Calculated properties

- Ge(100)-(2×1), with one OH and one H on each dimer, and every OH on the same side of the row, reaction O-H* + AlMe3 → O-AlMe2* + CH4 (first ligand exchange), 1.28 nm² cell: RPBE//r2SCAN+rVV10 (remark: not checked against measurements) adsorption energy before reaction, E(adsorbed) − E(separated) -0.30 eV, energy of the separated products relative to the separated reactants -1.71 eV, overall reaction energy at the best site found, separated reactants to separated products -1.81 eV, reaction energy ΔE, separated reactants → adsorbed products (before desorption) -1.45 eV, desorption energy E_des (gaseous product) -0.26 eV
- Cl-Si(111) surface, reaction SiH4(g) + Cl* → SiH3* + HCl(g) (exchange with a surface group; the two bonds swap partners) at a surface Si atom, 1.15 nm² supercell: RPBE//r2SCAN+rVV10 (remark: not checked against measurements) E(pre-reaction complex) − E(surface) − E(gas-phase reactant) 0.06 eV, reaction energy with reactants and products at infinite separation 0.76 eV, ΔE (separated reactants → adsorbed products, before desorption) 0.79 eV, desorption energy of the gaseous byproduct -0.04 eV
- α-AlF3 (11-20) surface, ligand transfer F* + Hhfac → hfac* + HF, which hands hfac to a top Al atom (originally bonded to 5 F), 1.39 nm² surface cell: HSE06-D3(BJ)//r2SCAN+rVV10 (remark: not checked against measurements) E_ads of the reactant prior to reaction (more negative = stronger binding) -1.59 eV, ΔE (separated reactants → separated products) -1.12 eV, reaction energy before product desorption, relative to the separated reactants -0.57 eV
- (0001) surface of β-Si3N4 covered with NH2 (6.0 nm⁻²) and NH (6.0 nm⁻²), reaction N-GaEt2* + N2H4 → N-GaEt(NHNH2)* + C2H6 (co-reactant's ligand exchange; following N-H* + GaEt3 → N-GaEt2* + C2H6; the grafted Ga is bonded to one N and one NH2 of the surface), 1.50 nm² supercell: RPBE//r2SCAN+rVV10 (remark: not checked against measurements) E(pre-reaction complex) − E(surface) − E(gas-phase reactant) -0.07 eV, reaction energy with reactants and products at infinite separation -0.61 eV, reaction energy ΔE at the best site sampled, with reactants and products at infinite separation -1.06 eV, ΔE (separated reactants → adsorbed products, before desorption) -0.42 eV, desorption energy of the gaseous byproduct -0.19 eV
- α-cristobalite SiO2(101) surface with 4.9 single silanol groups/nm², reaction O-SiH(NMe2)2* + NH3 → O-Si(NH2)(NMe2)2* + H2 (co-reactant's ligand exchange; following O-H* + SiH(NMe2)3 → O-SiH(NMe2)2* + HNMe2; the grafted Si is bonded to one O of the surface), 1.63 nm² supercell: RPBE//r2SCAN+rVV10 (remark: not checked against measurements) E(pre-reaction complex) − E(surface) − E(gas-phase reactant) -0.33 eV, reaction energy with reactants and products at infinite separation -0.42 eV, reaction energy ΔE at the best site sampled, with reactants and products at infinite separation -0.43 eV, ΔE (separated reactants → adsorbed products, before desorption) 0.42 eV
- adsorbate-free GaAs(110), reaction AsH2C(CH3)3(g) → AsHC(CH3)3* + H* (dissociative adsorption; AsHC(CH3)3 goes to the Ga atom and H to the As atom) at two bonded surface atoms (bare Ga and bare As), 1.35 nm² surface cell: HSE06-D3(BJ)//r2SCAN+rVV10 (remark: not checked against measurements) adsorption energy before reaction, E(adsorbed) − E(separated) -1.26 eV, energy of the product relative to the separated reactants -1.06 eV
- OH-terminated amorphous InGaZnO4 (6.9 OH nm⁻²), reaction O-H* + W(NtBu)2(NMe2)2 → O-W(NtBu)2(NMe2)* + HNMe2 (first ligand exchange), 1.16 nm² supercell: r2SCAN+rVV10 (remark: not checked against measurements; one patch of a glass that a learned potential made) E(pre-reaction complex) − E(surface) − E(gas-phase reactant) -1.51 eV, reaction energy with reactants and products at infinite separation -1.35 eV, reaction energy ΔE at the best site sampled, with reactants and products at infinite separation -1.71 eV, ΔE (separated reactants → adsorbed products, before desorption) -1.90 eV, desorption energy of the gaseous byproduct 0.54 eV
- hydroxylated monoclinic-phase HfO2 (-111), OH site density 2.3 per nm² terminal plus 2.3 per nm² bridging, reaction O-Zr(NMe2)3* + H2O → O-Zr(NMe2)2(OH)* + HNMe2 (co-reactant's ligand exchange; following O-H* + Zr(NMe2)4 → O-Zr(NMe2)3* + HNMe2; the grafted Zr is bonded to two O of the surface), 1.31 nm² surface cell: HSE06-D3(BJ)//r2SCAN+rVV10 (remark: not checked against measurements) adsorption energy before reaction, E(adsorbed) − E(separated) -1.26 eV, energy of the separated products relative to the separated reactants -0.64 eV, reaction energy ΔE, separated reactants → adsorbed products (before desorption) -1.08 eV, desorption energy E_des (gaseous product) 0.44 eV
- wurtzite ZnO(10-10), hydroxylated with 3.0 nm⁻² terminal OH, 3.0 nm⁻² bridging OH and 3.0 nm⁻² H2O, reaction O-H* + Ta(NMe2)5 → O-Ta(NMe2)4* + HNMe2 (first ligand exchange), 1.34 nm² surface cell: r2SCAN+rVV10 (remark: not checked against measurements) adsorption energy before reaction, E(adsorbed) − E(separated) -1.10 eV, energy of the separated products relative to the separated reactants -0.43 eV, overall reaction energy at the best site found, separated reactants to separated products -1.55 eV, reaction energy ΔE, separated reactants → adsorbed products (before desorption) -1.38 eV, desorption energy E_des (gaseous product) 0.95 eV
- MgO(100) at zero adsorbate coverage, ligand transfer O* + SOF2 → O-SOF* + F*, which hands F to a top Mg atom (originally bonded to 5 O), 1.41 nm² surface cell: RPBE//r2SCAN+rVV10 (remark: not checked against measurements) E_ads of the reactant prior to reaction (more negative = stronger binding) -0.74 eV, reaction energy relative to the separated reactants, at the most favorable site found -0.26 eV
- uncovered Pd(111) surface, reaction WCl5 → WCl4* + Cl* (dissociative adsorption), 1.05 nm² surface cell: r2SCAN+rVV10 (remark: not checked against measurements; its electronic state is in doubt; r2SCAN+rVV10's magnetism here may be an artefact) adsorption energy before reaction, E(adsorbed) − E(separated) -3.61 eV, energy of the product relative to the separated reactants -3.46 eV
- clean InP (111)A substrate with the (2×2) surface structure, reaction Zn(CH3)2(g) → ZnCH3* + CH3* (dissociative adsorption; ZnCH3 goes to the P atom and CH3 to the In atom) at two bonded surface atoms (bare In and bare P), 1.80 nm² surface cell: r2SCAN+rVV10 (remark: not checked against measurements) adsorption energy before reaction, E(adsorbed) − E(separated) -0.55 eV, energy of the product relative to the separated reactants -1.88 eV
- H-passivated diamond(110), reaction SiH3(g) + H* → SiH4(g) (abstraction by a radical) at a surface C atom, 1.07 nm² surface cell: HSE06-D3(BJ)//r2SCAN+rVV10 with a CCSD(T) cluster correction (remark: not checked against measurements) adsorption energy before reaction, E(adsorbed) − E(separated) -0.26 eV, energy of the separated products relative to the separated reactants 0.31 eV, reaction energy ΔE, separated reactants → adsorbed products (before desorption) 0.03 eV, desorption energy E_des (gaseous product) 0.29 eV
- hydroxylated rutile SnO2(110) with 4.7 terminal OH and 4.7 bridging OH per nm², reaction O-H* + Si2Cl6 → O-Si(SiCl3)Cl2* + HCl (first ligand exchange; SiCl3 = trichlorosilyl), 1.29 nm² surface cell: rev-vdW-DF2//r2SCAN+rVV10 (remark: not checked against measurements; sensitive to the slab's thickness) adsorption energy before reaction, E(adsorbed) − E(separated) -0.41 eV, energy of the separated products relative to the separated reactants -0.36 eV, overall reaction energy at the best site found, separated reactants to separated products -0.51 eV, reaction energy ΔE, separated reactants → adsorbed products (before desorption) -0.49 eV, desorption energy E_des (gaseous product) 0.13 eV
- clean GaP(001)-2×4 with mixed dimers, reaction Sb(CH3)3(g) → Sb(CH3)2* + CH3* (dissociative adsorption; Sb(CH3)2 goes to the P atom and CH3 to the Ga atom) at the two atoms of one dimer (bare Ga and bare P), 2.36 nm² cell: r2SCAN+rVV10 (remark: not checked against measurements) E(pre-reaction complex) − E(surface) − E(gas-phase reactant) -0.96 eV, energy of reaction from isolated reactants to product -1.21 eV
- bare α-Al2O3(0001), reaction Zr(NMe2)4 → Zr(NMe2)3* + NMe2* (dissociative adsorption), 1.37 nm² supercell: RPBE//r2SCAN+rVV10 (remark: not checked against measurements) E(pre-reaction complex) − E(surface) − E(gas-phase reactant) -2.85 eV, ΔE from the isolated reactants to the product at the lowest-energy site found -3.19 eV
- amorphous Si2N2O terminated with 1.7 NH2, 3.4 OH and 3.4 NH groups per nm², etch step (*N)(*O)2Si(NH2) + HCl(g) → (*O)2SiCl(NH2) + *NH (HCl breaking the Si-N back bond), central Si with r(Si–O) = 1.63, 1.64 Å and r(Si–N) = 1.71, 1.72 Å before reaction, scissile bond 1.72 Å, A_cell = 1.18 nm²: HSE06-D3(BJ)//r2SCAN+rVV10 (remark: not checked against measurements; a proton is already shared or passed in the adsorbed state; one patch of a glass that a learned potential made; one site of one small amorphous model; the surface is metastable, as it has a lower form) E_ads = E(surface + reactant) − E(surface) − E(reactant) -0.84 eV
- H-covered Si0.5Ge0.5(100) surface (2×1, 1 H on each dimer atom), etch step (*GeH)(*Si)2SiH + HF(g) → (*Si)2SiHF + *GeH2 (HF breaking the Si-Ge dimer bond), scission of the 2.46 Å bond at the Si center initially coordinated by one H (1.49 Å), two Si (2.35, 2.36 Å) and one Ge (2.46 Å), 1.22 nm² cell: rev-vdW-DF2//r2SCAN+rVV10 (remark: not checked against measurements; one random arrangement of the alloy) E_ads = E(surface + reactant) − E(surface) − E(reactant) -0.21 eV
- clean (2×2)-reconstructed InN(0001) with indium adatoms, reaction N2H4(g) → NH2* + NH2* (dissociative adsorption; NH2 goes to the In rest atom and NH2 to the In adatom) at an adatom and the nearest rest atom (bare In and bare In), 1.30 nm² surface cell: rev-vdW-DF2//r2SCAN+rVV10 (remark: not checked against measurements; its electronic state is in doubt) adsorption energy before reaction, E(adsorbed) − E(separated) -1.92 eV, energy of the product relative to the separated reactants -3.30 eV
- clean (2×2)-reconstructed AlN(0001) with aluminum adatoms, reaction AlCl3(g) → AlCl2* + Cl* (dissociative adsorption; AlCl2 goes to the Al adatom and Cl to the Al rest atom) at an adatom and the nearest rest atom (bare Al and bare Al), 1.00 nm² surface cell: HSE06-D3(BJ)//r2SCAN+rVV10 (remark: not checked against measurements) adsorption energy before reaction, E(adsorbed) − E(separated) -3.70 eV
- ZnF2 (110), ligand transfer F* + SiHCl(CH3)2 → H* + SiFCl(CH3)2, which hands H to a top Zn atom (originally bonded to 5 F), 1.65 nm² surface cell: rev-vdW-DF2//r2SCAN+rVV10 (remark: not checked against measurements) E_ads of the reactant prior to reaction (more negative = stronger binding) -0.95 eV, ΔE (separated reactants → separated products) -0.18 eV, reaction energy before product desorption, relative to the separated reactants -1.12 eV, desorption energy of the product molecule 0.94 eV
- amorphous Ta2O5 surface with an OH density of 4.7 nm⁻², reaction O-Ta(NtBu)(NEt2)2* + H2O → O-Ta(NtBu)(NEt2)(OH)* + HNEt2 (co-reactant's ligand exchange; following O-H* + Ta(NtBu)(NEt2)3 → O-Ta(NtBu)(NEt2)2* + HNEt2; the grafted Ta is bonded to one O of the surface), 1.27 nm² surface cell: RPBE//r2SCAN+rVV10 (remark: not checked against measurements; one patch of a glass that a learned potential made; the starting surface has a lower form) adsorption energy before reaction, E(adsorbed) − E(separated) -0.39 eV, energy of the separated products relative to the separated reactants -1.00 eV, reaction energy ΔE, separated reactants → adsorbed products (before desorption) -0.76 eV, desorption energy E_des (gaseous product) -0.24 eV
- GaN(10-10), with one F on each top Ga and one H on each top N, etch step *Ga + *NH2 + HF(g) → *Ga-F + NH3(g) (HF turning NH2 into NH3; once the site has reacted with 1 HF), 0.99 nm² cell: HSE06-D3(BJ)//r2SCAN+rVV10 (remark: not checked against measurements) E_ads = E(surface + reactant) − E(surface) − E(reactant) -0.57 eV, ΔE_rxn with reactants and products at infinite separation 0.21 eV, energy of the separated products relative to the separated reactants for the best site found -0.24 eV, energy of the adsorbed products relative to the separated reactants -0.50 eV
- LaF3 (0001), ligand transfer F* + TiCl4 → Cl* + TiFCl3, which hands Cl to a top La atom (originally bonded to 9 F; already with 1 Cl in place of as many F), 1.33 nm² surface cell: ωB97M-V//r2SCAN+rVV10 (remark: not checked against measurements; other bonds change too) E_ads of the reactant prior to reaction (more negative = stronger binding) -1.30 eV, ΔE (separated reactants → separated products) -0.41 eV, reaction energy before product desorption, relative to the separated reactants -1.70 eV, desorption energy of the product molecule 1.29 eV
- hydroxylated m-ZrO2(-111) with 4.5 bridging OH groups per nm², reaction O-Zr(C5H5)(NMe2)2* + O3 → O-Zr(C5H5)(NMe2)(NMeCH2-OOOH)* (oxidant's insertion; following O-H* + ZrCp(NMe2)3 → O-Zr(C5H5)(NMe2)2* + HNMe2; the grafted Zr is bonded to two O of the surface), 1.33 nm² surface cell: r2SCAN+rVV10 (remark: not checked against measurements; an electron probably moves on adsorption; the surface has already gained unpaired spins) adsorption energy before reaction, E(adsorbed) − E(separated) -1.43 eV